{"formula": "ordered In0.5Al0.5Sb", "sg": "P-4m2, tetragonal", "case": "temperature: 300", "xc": "Boltzmann equation in PET-MAD, on a structure that the potential relaxed and DFT didn't", "mean phonon thermal conductivity κph at 300 K from the Peierls-Boltzmann equation with a learned interatomic potential [W/m-K]": 13.75, "lattice contribution to the thermal conductivity at 300 K, maximum over all directions (Boltzmann transport, machine-learnt potential) [W/m-K]": 14.40, "lattice thermal conductivity along the least conductive direction at 300 K (BTE, machine-learned potential) [W/m-K]": 12.44, "highest-to-lowest directional ratio of lattice thermal conductivity κl at 300 K obtained by solving the BTE with a machine learning potential (MLP)": 1.16, "average isotopically pure lattice thermal conductivity at 300 K (BTE, machine-learning potential) [W/m-K]": 13.83, "mean ratio of phonon linewidth to phonon frequency at 300 K from the Boltzmann equation with MLIP force constants [%]": 0.70}
{"formula": "AgSn2Sb3", "sg": "Cc", "xc": "r²SCAN", "ρ [g/cm3]": 5.76, "signed distance to the hull of all other phases (positive above) [meV/atom]": 45, "cohesive energy per atom [eV atom⁻¹]": 2.81, "total DOS at the Fermi energy [per eV per atom]": 0.05}
{"formula": "monoclinic CuMnO2", "xc": "r²SCAN", "remark": "without scattering by spins", "phononic thermal conductivity κph parallel to the crystallographic a axis at 300 K from the BTE at the r2SCAN level [W/m-K]": 9.58, "BTE-calculated b-direction phonon thermal conductivity κph at 300 K in r2SCAN [W/m-K]": 25.12, "lattice thermal conductivity along [001] at 300 K obtained by solving the BTE with r2SCAN force constants [W/m-K]": 29.43, "average lattice thermal conductivity κL at 300 K without isotope scattering (Boltzmann transport equation, r2SCAN) [W/m-K]": 21.80, "maximum directional lattice thermal conductivity at 300 K from the Boltzmann transport equation with r2SCAN [W/m-K]": 30.26}
{"formula": "TiSnSi", "sg": "C2/c", "xc": "r²SCAN", "bulk elastic modulus [GPa]": 71}